Simulation summary

rSCAN run on BaNbO3 in Cmmm, No. 65, cell parameters taken from SrNbO3 finished: density of states within about 0.4 eV of the Fermi level = 0.234 states/eV per atom